Simulation summary

1. the gas-phase dissociative electron attachment e⁻ + B(SiMe3)Cl2 → BCl2 + SiMe3⁻: ωB97M-V//ωB97X-D3(BJ) (remark: not checked against measurements) thermochemical threshold energy at 0 K 3.03 eV
2. (111)-stacked superlattice of MgO and BeO, both in the sodium chloride structure, 1 and 1 cation planes in turn, stress-free, space group R32: r²SCAN+rVV10 (remark: not checked against measurements; the rock-salt cell is probably only metastable; the structure is a saddle, not a minimum) effective coordination number of Be 3.7, largest displacement of Be from its ideal site 0.41 Å, largest displacement of O from its ideal site 0.17 Å
3. reaction Mo(C₆H₆)(CO)₂(g) + e⁻ → Mo(CO)₂⁺(g) + C₆H₆(g) + 2e⁻: ωB97M-V//ωB97X-D3(BJ) (remark: not checked against measurements; far from the other functionals) thermochemical threshold energy at 0 K 9.58 eV
4. TiO₂:Y (rutile, 2 Y_Ti + 1 V_O in 8 f.u.), lowest-energy config. found, film: (001), biaxial strain: -2%, SG C2, axes: ideal rutile with a ≤ b: LDA (remark: the same calculation in r2SCAN+rVV10 missed its lab check; the cell is polar, so this may be a frozen ferroelectric's response; its symmetry isn't settled; r2SCAN+rVV10 missed a lab check of how strain shifts anatase's soft mode; undoped rutile TiO2 comes out much too soft) soft-mode frequency along a 15 cm-1, soft-mode frequency along b 15 cm-1, soft-mode frequency along c 15 cm-1, soft-mode share of the ionic permittivity along a 0.49, soft-mode share of the ionic permittivity along b 0.49, soft-mode share of the ionic permittivity along c 0.32
5. elementary step CHCHCCHC* + * → CCHCCHC* + H* on Ni(111): harmonic transition-state theory on r²SCAN+rVV10//rev-vdW-DF2 (remark: the same calculation in rev-vdW-DF2 missed its lab check on barriers) log10 of the forward rate constant in s⁻¹ (200 °C) 5.8, log10 of the forward rate constant in s⁻¹ (300 °C) 7.1, log10 of the forward rate constant in s⁻¹ (400 °C) 8.0, log10 of the backward rate constant in s⁻¹ (300 °C, per site at unit coverages) 8.2
6. Si(110) with a single hydrogen atom chemisorbed on each first-layer silicon atom, etch step (*Si)(*SiH)2Si(OH) + H2O(g) → (*Si)(*SiH)Si(OH)2 + *SiH2 (H2O breaking the Si-Si chain bond), simulation cell of 1.25 nm²: RPBE//r²SCAN+rVV10 (remark: r2SCAN+rVV10 missed its lab check on barriers) activation barrier (from the adsorbed state) 2.30 eV, transition-state energy (relative to the separated reactants) 2.19 eV, reverse barrier 1.24 eV
7. CoSi (cobalt monosilicide) in P2₁3, No. 198, free-standing 1.1 nm thick (100) film, 20 atomic planes, top and bottom Co/Si-terminated and truncated 0.87 Å above the next Co/Si plane, ordered O adatoms on the top face at a coverage of 5.2 nm⁻², 300 K, in-plane transport along the better-conducting <100> axis, site-projected within atomic spheres: r2SCAN (remark: magnetic here, unlike the bulk, perhaps spuriously) share of the ballistic conductance (layer 12 from the top, Co) 11.1 %, share of the ballistic conductance (layer 13 from the top, Co) 12.6 %, share of the ballistic conductance (layer 14 from the top, Si) 0.8 %, share of the ballistic conductance (layer 15 from the top, Si) 0.6 %, share of the ballistic conductance (layer 16 from the top, Co) 9.5 %, share of the ballistic conductance (layer 17 from the top, Co) 16.0 %
8. HfO₂(1̄11) (monoclinic, clean surface), C atom (bonded to H and 2 O, and to O of the surface) of intact adsorbed HCOOH, 0.76 nm⁻² coverage: r²SCAN ΔSCF on r²SCAN+rVV10 geometries (remark: not checked against measurements; at best metastable, as a reacted form is lower) core-level C 1s binding-energy shift (relative to C bonded to H and 2 O in gaseous HCOOH) -1.38 eV, initial-state part of the C 1s shift (relative to C bonded to H and 2 O in gaseous HCOOH) 0.86 eV, final-state (screening) part of the C 1s shift (relative to C bonded to H and 2 O in gaseous HCOOH) -2.24 eV
9. gaseous CH3C(CH2)NCH2, 10 Pa in 100 Pa N₂: unimolecular rate theory on r²SCAN-D4//PBE0-D3(BJ) (remark: the same calculation in ωB97M-V missed its lab check on main-group rates; faster routes may be missing) log10 of an upper bound on the total one-step unimolecular decomposition rate in s⁻¹ (100 °C) -25.1, log10 of an upper bound on the total one-step unimolecular decomposition rate in s⁻¹ (200 °C) -15.7, log10 of an upper bound on the total one-step unimolecular decomposition rate in s⁻¹ (300 °C) -9.6, log10 of an upper bound on the total one-step unimolecular decomposition rate in s⁻¹ (400 °C) -5.3, temperature at which an upper bound on the total one-step unimolecular decomposition rate reaches 0.01 s⁻¹ 510 °C
10. Cu₂O(100) with a bridging OH density of 5.6 nm⁻², as a model of the native oxide on Cu, reaction O-H* + RuCp2 → O-Ru(C5H5)* + CpH (RuCp2 = bis(cyclopentadienyl)ruthenium), A = 1.43 nm² per cell: HSE06-D3(BJ)//r²SCAN+rVV10 (remark: not checked against measurements) reaction energy (from the separated reactants to the adsorbed products) 0.87 eV, reaction energy (from the separated reactants to the separated products) 1.66 eV, desorption energy of the gaseous product 0.79 eV
11. B1 magnesium oxide, interstitial Cu (Cuᵢ) diffusion, path: the lowest for long-range travel, charge +1: r2SCAN (remark: it may have changed its form; not checked against measurements) migration barrier at +1% strain under uniaxial stress along [110] in the most favourable orientation 0.087 eV
12. reaction TiCp(NH)Cl3* → TiCpCl3* + NH* on N/Ti-terminated TiN(100): r²SCAN+rVV10//rev-vdW-DF2 (remark: the same calculation in rev-vdW-DF2 missed its lab check) activation barrier from the adsorbed reactant 2.22 eV
13. single Ni adatom on free-standing pristine graphene: RPBE on r²SCAN+rVV10 geometries (remark: the same calculation in r2SCAN+rVV10 missed its lab check) binding energy (at its deepest site, against the free atom, positive if bound) 0.75 eV, energy relative to the free atom (at the transition state for passing through) 7.16 eV
14. SnH⁺ formation from gas-phase SnH₂ (e⁻ + SnH₂ → SnH⁺ + H + 2e⁻): PBE0-D3(BJ)//ωB97X-D3(BJ) (remark: not checked against measurements) thermochemical threshold energy at 0 K 9.85 eV
15. InP (indium phosphide) in F4̄3m, No. 216, tensile axis ∥ [111], all other σ_ij = 0: r2SCAN shortest In-P distance (among the unstrained crystal's neighbours, at the highest stress) 2.58 Å, longest In-P distance (among the unstrained crystal's neighbours, at the highest stress) 2.94 Å
16. amorphous In-Zn mixed oxide with a molar In-to-Zn ratio of 2:1, O atom (bonded to 3 In and 1 Zn; 3.33 Å from the defect) at an O vacancy holding two H (charge 0; as two H on metals; the missing O was bonded to 2 In and 2 Zn; nearest metals In at 2.1 Å, Zn at 2.2 Å, Zn at 2.3 Å, In at 2.3 Å and Zn at 3.3 Å): r2SCAN (remark: not checked against measurements; a learned potential made the glass; with the core hole its sign may differ) initial-state O 1s binding-energy shift (relative to its element's mean in the defect-free film) -0.01 eV, initial-state O 1s binding-energy shift (relative to the same atom without the defect) 0.21 eV